Calculated properties

According to revM06, ordered CdSe0.5S0.5 in P-4m2 has a volume per atom of 27.2 Å³ per atom.